## Sr2Cd2P3 (space group #12)
hybrid DFT (HSE06) results
computed energy band gap: 1.10 eV

## Rb2HgPdBr6 (space group I4/mmm)
r2SCAN+rVV10 results
computed energy band gap: 0.75 eV

## Ba3Bi2O6 (space group #139)
hybrid DFT (HSE06) results
computed energy band gap: 1.09 eV

## L12 ZrPt3 (space group #221)
DFT (r2SCAN) results
computed energy band gap: 0.00 eV

## Sr7SnTa32O88 (space group P312)
hybrid DFT (HSE06) results
computed energy band gap: 3.59 eV

## Ca3Hf2O7 (space group #68)
r2SCAN+rVV10 results
computed energy band gap: 4.65 eV

## BiZn24V15O64 (space group #8)
DFT (r2SCAN) results
computed energy band gap: 1.76 eV

## BaSrZr2O6 (space group #44)
hybrid DFT (HSE06) results
computed energy band gap: 5.02 eV

## RbCuZrTe3 (space group #63)
r2SCANh results
computed energy band gap: 0.36 eV

## anti-K2NiF4-type K4OBr2
hybrid DFT (HSE06) results
computed energy band gap: 2.20 eV

## I-copper(I) tetrathiomolybdate (space group #121)
DD-r2SCANH with spin-orbit coupling results
computed energy band gap: 2.10 eV

## Rb2Pb2Te3 (space group #62)
hybrid DFT (HSE06) results
computed energy band gap: 1.59 eV

## Ba2VN3 (space group #64)
DFT (r2SCAN) results
computed energy band gap: 1.78 eV

## thallium(I) orthoborate (space group #176)
r2SCAN+rVV10 results
computed energy band gap: 1.55 eV

## TlSr8Cu15O16 (space group #5), spin polarization neglected
hybrid DFT (HSE06) results
computed energy band gap: 2.48 eV

## CsCuO2 (space group #63)
hybrid DFT (HSE06) results
computed energy band gap: 3.02 eV